Simulation summary

compound; space group; system; theory; remark; substitutional energy [eV]
AlIn₂N₃; P3m1, no. 156; C_{N} (site 2 of 6), 1 out of 18; LAK; doubtful: it includes the strain energy of another functional's geometry; 3.37
BaMgNa₂O₈P₂; P3̄, no. 147; S_{O} (5-fold site), 1 out of 24; r2SCAN+D4; -; 3.33